Calculations on Si(OH)3–CH3 + HF·H3O⁺ (aqueous Si–C cleavage, low-k OSG cluster model) (reactants plus 3 explicit H2O, preformed etchant complex conc. 1 M, associative mechanism) with ωB97M-V/C-PCM//B3LYP-D4 (remark: this method missed its lab check; the change with temperature is unreliable) yield a log10 of the reaction rate per bond in 1/s from the Eyring equation at 80 °C with the preassociated etchant complex at 1 M of -12.7.
Calculations on TiCl4 adsorbed on AlN(10-10) with one NH2 on each top Al and one H on each top N (associative (non-dissociative) adsorption at 1.08 nm⁻²) with r2SCAN+rVV10 yield a shortest bond from adsorbate Ti to surface N of 2.23 Å, a shortest H···Cl hydrogen-bond distance (surface N-H donor) of 2.46 Å and a largest Δr(Ti–Cl) upon adsorption of 0.165 Å.
With PBEsol, we obtain for a supported Cu_6 cluster on (2×1) Si(100) with a non-alternating NH2/H termination (one of each per dimer, NH2 on one side of the row only) (without surface reaction) (remark: the same calculation in r2SCAN+rVV10 missed its lab check; an atom lies within the surface; a larger cell may hold a lower, longer shape; rests on an intact structure that is metastable against reacting with the surface; the flat form isn't level) an energy of the heaped or upright form less the flat-lying form of -0.26 eV.
With HSE06-D3(BJ)//r2SCAN+rVV10, we obtain for the etch reaction ZrF4(s) + 4 NH3(g) → Zr(NH2)4(g) + 4 HF(g) of ZrF4 bulk phase in C2/c (remark: only r2SCAN+rVV10 has a lab check's verdict) an overall ΔE per removed atom of 7.26 eV.
Calculations on the reaction O-H* + Ta(NMe2)5 → O-Ta(NMe2)4* + HNMe2 (Ta(NMe2)5 = pentakis(dimethylamido)tantalum) at a full inhibitor layer of acetic acid (bound by AcOH + OH* → C2H3O2* + H2O; 3.4 per nm²) on a-SiO2 with an OH site density of 4.1 sites/nm² (A = 1.45 nm², P = 10 Pa) with transition-state theory on r2SCAN+rVV10 (remark: not checked against measurements; one patch of a glass that a learned potential made; the slab has a lower form; with estimated vibrations) yield a base-10 logarithm of the per-site net rate in s⁻¹ at 150 °C, assuming no competing reactions of -14.4, a base-10 logarithm of the per-site net rate in s⁻¹ at 250 °C, assuming no competing reactions of -12.6 and a base-10 logarithm of the per-site net rate in s⁻¹ at 350 °C, assuming no competing reactions of -11.4.
With LAK on r2SCAN geometries, we obtain for an O atom (bonded to 1 In, 2 Ga and 1 Zn; 3.96 Å from the defect) at an O vacancy holding two H (charge +2; as one H on metal and a hydroxyl; the missing O was bonded to 2 In, 1 Ga and 1 Zn; nearest metals Ga at 1.8 Å, In at 2.2 Å, Zn at 2.5 Å, In at 2.5 Å and In at 3.6 Å) in amorphous oxide with a metal composition of In:Ga:Zn = 2:3:1 (remark: such values missed their lab check; a learned potential made the glass) a nuclear quadrupole coupling constant C_Q of ¹⁷O of 2.88 MHz.
Calculations on a surface N atom (bonded to H and 2 Si; 0.3 Å below the adsorbate-free surface's top heavy atom) beside reacted HBr (split into Br (on Si) and H (on N)) on beta-Si3N4 (0001) (clean surface) (surface coverage 0.67 nm⁻²) with HSE06 ΔSCF on r2SCAN+rVV10 geometries (remark: its lab check passed, but had no case like this; the surface is metastable, as it has a lower form; other products may be lower) yield an E_B(N 1s) (adsorbate-free surface E_vac = 0, calibrated to one experimental line) of 403.52 eV and a ΔE_B(N 1s) relative to the substrate line of 0.86 eV.
With optB88-vdW//r2SCAN+rVV10, we obtain for the reaction AcOH → OAc* + H* (by O-H scission; AcOH = acetic acid) on disordered RuO2 layer on Ru(0001), with 3.8 OH per nm² (a model of ruthenium's native oxide) (slab cell with a surface area of 1.57 nm²) (remark: not checked against measurements; its electronic state is in doubt; one patch of a glass that a learned potential made) a reaction energy to the adsorbed products, relative to the separated reactants of -1.35 eV.